Computed values

crystal; symmetry; case; method; remark; result
(110)-oriented germanium in which every top surface atom carries one H atom; -; "etch step (*Ge)(*GeH)GeF2 + HCl(g) → (*Ge)GeClF2 + *GeH2 (HCl breaking the Ge-Ge chain bond; once the site has reacted with 1 HF), 1.36 nm² surface cell"; r²SCAN+rVV10; this method missed its lab check on barriers; "energy barrier from the adsorbed reactants to the transition state 1.51 eV; TS energy relative to isolated reactants 1.22 eV; backward activation energy Ea,b 0.91 eV"
the gas-phase dissociative electron attachment e⁻ + WCl5(C2H4) → WCl4(C2H4)⁻ + Cl; -; -; ωB97M-V//ωB97X-D3(BJ); not checked against measurements; thermochemical reaction threshold ΔE(0 K) -0.80 eV
CH2N on Al-terminated RuAl(100); -; -; rev-vdW-DF2; -; "shortest interfacial N–Al bond, adsorbate N to surface Al 2.00 Å; internal C-H bond length of the adsorbate 1.10 Å; internal C-N bond length of the adsorbate 1.28 Å"
oxygen vacancy near the a-HfO2/a-In3GaZn2O8 interface; -; at a depth of 0.5 Å in amorphous In3GaZn2O8 from interface 1, with 1 Ga, 1 Hf and 1 Zn nearest neighbors; HISS; "one site in one model; the glass itself may hold the carrier; a lower structure may be missing; the same calculation in HSE06 missed its lab check"; thermodynamic transition level ε(+2/0) relative to the valence band maximum of amorphous In3GaZn2O8 2.32 eV
hydroxylated m-HfO2(-111) (2.3 terminal OH and 2.3 μ-OH per nm²); -; band of the O-H stretch of hydrogen-bonded OH bonded to two Hf (one mode per cell) at the reacting site after the step OH* + EtSH → SEt* + H2O, cell area 1.3 nm²; r²SCAN+rVV10; "such values missed their lab check in r2SCAN+rVV10; the product may have lower forms"; "harmonic frequency 3254 1/cm; ω_harm (D in place of H) 2372 1/cm"
amorphous Ga-Zn-O with Ga:Zn = 1:1; -; "O atom (neighbours Zn at 1.92 Å (which has 4 O), Zn at 1.93 Å (5 O), Zn at 1.99 Å (4 O), Zn at 2.07 Å (4 O); 2.49 Å from the defect) at interstitial H (charge 0; as H on metal; nearest metals Zn at 1.7 Å, Zn at 2.4 Å, Ga at 2.6 Å, Zn at 2.9 Å and Ga at 3.0 Å)"; HSE06 on r²SCAN geometries; "a learned potential made the glass; this form is never the stable one in HSE06"; "A_iso(¹⁷O) -41.4 MHz; ¹⁷O hyperfine coupling Axx (smallest-magnitude principal value) -20.5 MHz; principal ¹⁷O HFCC (middle in magnitude) -20.7 MHz; largest-magnitude principal value of the ¹⁷O hyperfine tensor -83.0 MHz"
InGaZnO4 (IGZO); #10; aluminum on the gallium site, host with row-type Ga–Zn order, defect in charge state q = 0; r2SCAN; -; "average partial charge from Bader analysis of 3 oxygen atoms 1.8 Å away from the defect center -1.43 e; Bader charge on a single O atom at 1.9 Å from the defect centre -1.41 e; Bader charge on a single O atom at 2.1 Å from the defect centre -1.36 e; Bader charge on a single Ga atom at 3.1 Å from the defect centre 1.92 e; average partial charge from Bader analysis of 2 zinc atoms 3.2 Å away from the defect center 1.33 e; average partial charge from Bader analysis of 2 gallium atoms 3.3 Å away from the defect center 1.93 e"
SiHMe3 adsorbed on β-Si3N4(0001) with 6.0 F and 6.0 NH per nm²; -; molecular adsorbate, areal density 0.67 nm⁻²; RPBE-D3//r²SCAN+rVV10; not checked against measurements; Ead (negative values indicate attraction to the surface) -0.54 eV
SiClI* on Si-terminated t-MoSi2(112); -; -; optB88-vdW//rev-vdW-DF2; the same calculation in rev-vdW-DF2 missed its lab check; E_f (vs. HCl(g), SiH4(g), HI(g), H2(g)) -2.43 eV
SiO2 on (110)-oriented Si; -; Si dangling bond (backed by three Si, a centre of the Pb family) near the interface, 0.7 Å into the Si from interface 2, total charge 0, reaction: Si• + HF → Si-F + H; LC-ωPBE; "one path at one site in one model; the released atom ends up bonded, not free; an end point may not be fully relaxed; more than one step, with one saddle converged; the path dips below its start; not checked against measurements"; forward barrier height 0.86 eV
Si2N2O; Cmc21; O on N's site next to a vacancy of N, in its lowest form at each charge; r2SCAN; not checked against measurements; "lowest eigenvalue of the elastic dipole tensor in charge state 0 (positive for lattice expansion) -20.5 eV; intermediate principal elastic dipole component, charge 0 (sign convention: positive = expansive) 0.4 eV; largest principal value of the elastic dipole tensor in charge state 0 (positive for lattice expansion) 12.5 eV"
reaction intermediate for Si–N bond cleavage by OH⁻ in the SiCN cluster model Si(CH3)(NH2)2-NHSiH3 in aqueous solution; -; "3 further explicit waters, etchant at 1 mol/L, associative path; at this point: adduct"; B3LYP-D4/C-PCM; -; "Si-N bond distance (bond to the leaving group) 1.771 Å; d(Si–O) of the new bond 1.872 Å; angle between the newly bound group and the leaving group at the reaction center 90 °"
gas-phase reaction HF + SiCl(OSiH3)3 → HCl + SiF(OSiH3)3; -; "second reactant: a molecular model of a chloride; surface modeled: silica"; transition-state theory with Eckart tunneling on PBE0-D3(BJ)//ωB97X-D3(BJ); not checked against measurements; "base-10 logarithm of the limiting high-pressure rate constant k∞ in cm³ molecule⁻¹ s⁻¹ at 100 °C -30.0; base-10 logarithm of the limiting high-pressure rate constant k∞ in cm³ molecule⁻¹ s⁻¹ at 200 °C -26.7; base-10 logarithm of the limiting high-pressure rate constant k∞ in cm³ molecule⁻¹ s⁻¹ at 300 °C -24.4; base-10 logarithm of the limiting high-pressure rate constant k∞ in cm³ molecule⁻¹ s⁻¹ at 400 °C -22.8"
coherent, periodic (110) multilayer of perovskite-phase SrTiO3 and LaAlO3; -; 2 and 2 cation planes in turn, stress-free, space group P2/m, pseudocubic axes a ≤ b, single domain at 0 K and fixed strain; PBEsol; "the same calculation in r2SCAN+rVV10 missed its lab check; omits the quantum motion that keeps real SrTiO3 non-polar"; "average static permittivity ⟨εs⟩ 53.1; static k value (out of plane) 51.6; static dielectric tensor component εaa 46.8; static κ along the b axis 46.7; c-axis static dielectric constant 65.8"
substitutional S on Al sites at the Σ3 (112)[1-10] STGB in CsCl-structured NiAl; -; 1.24 solute atoms/nm²; PBEsol; not checked against measurements; segregation energy from the same sort of site in bulk NiAl (negative if bound) at the most stable site -0.75 eV
isolated neutral K–As diatomic system; -; lowest-energy electronic solution found, head-on encounter, energy as ECM; scalar-relativistic ωB97M-V; not checked against measurements; "minimum approach distance at an energy of 1 eV 2.187 Å; minimum approach distance at an energy of 3 eV 1.931 Å; minimum approach distance at an energy of 10 eV 1.603 Å; minimum approach distance at an energy of 30 eV 1.322 Å; minimum approach distance at an energy of 100 eV 1.030 Å; minimum approach distance at an energy of 300 eV 0.761 Å"